{"compound": "triclinic AlTiO₃", "space_group": "P-1", "method": "r2SCAN+U", "bulk modulus [GPa]": 226}
{"compound": "orthorhombic MgGa₂SiP₄", "space_group": "Pmn2₁", "method": "r²SCAN", "bulk modulus [GPa]": 83}
{"compound": "cubic CsCu₃Ge₄Si₃S₁₂", "space_group": "P-43n", "method": "r2SCAN+rVV10", "bulk modulus [GPa]": 42}
{"compound": "orthorhombic SrNdGaO₄", "space_group": "Pnma", "method": "r²SCAN", "bulk modulus [GPa]": 115}